First-principles data

crystal, space group, case, theory, result
Zr2CSn MAX phase, -, "under biaxial strain of +1.5% in the (0001) plane, other dimensions fixed", revTPSS, density of states within about 0.2 eV of the Fermi level 0.393 states/eV per atom
B2 ruthenium aluminide, No. 221, -, DFT-PBEsol, density of states within about 0.2 eV of the Fermi level 0.785 states/eV per atom; mean Fermi velocity 5.625 10⁵ m/s
Pb2CuO3, No. 71, -, AM05, density of states within about 0.2 eV of the Fermi level 0.145 states/eV per atom
VPtS4, No. 10, at 0.5 gigapascals, DFT (LDA), density of states within about 0.2 eV of the Fermi level 0.440 states/eV per atom; spin polarisation near the Fermi level 70.36 %; largest spin moment on one atom 0.944 μB
Mg5LaY4, No. 123, uniaxial [100] strain of -0.5%, DFT-PBE, "density of states within about 0.2 eV of the Fermi level 1.236 states/eV per atom; energy relative to the unstrained cell 0.031 meV/atom; uniaxial stress, positive in tension -0.094 GPa"
Hf2AgCd, No. 99, -1.5% equibiaxial strain in (001), DFT-PBE, "density of states within about 0.2 eV of the Fermi level 0.438 states/eV per atom; mean Fermi velocity 4.976 10⁵ m/s; energy relative to the unstrained cell 2.633 meV/atom; mean in-plane stress, positive in tension -1.410 GPa"
PdCuSn8, No. 21, -, TPSS, density of states within about 0.2 eV of the Fermi level 0.396 states/eV per atom
yttrium dialuminide (YAl2), No. 227, -, PBE+U, density of states within about 0.2 eV of the Fermi level 0.591 states/eV per atom
TiMo2NiSi4, Pm, -2% uniaxial strain along [100], DFT-PBE, "density of states within about 0.2 eV of the Fermi level 0.488 states/eV per atom; energy relative to the unstrained cell 4.463 meV/atom; uniaxial stress, positive in tension -4.853 GPa"
HfSi4CGe4, No. 160, at 2.5 gigapascals, AM05, density of states within about 0.2 eV of the Fermi level 0.441 states/eV per atom
PdSb, Fm-3m, -, DFT-PBE, density of states within about 0.2 eV of the Fermi level 0.540 states/eV per atom; mean Fermi velocity 10.48 10⁵ m/s; energy relative to the P63/mmc structure 190.3 meV/atom
Ta3Nb2N5, No. 38, -0.5% equibiaxial strain in (001), DFT-r2SCAN, "density of states within about 0.2 eV of the Fermi level 0.035 states/eV per atom; energy relative to the unstrained cell 1.345 meV/atom; mean in-plane stress, positive in tension -4.075 GPa"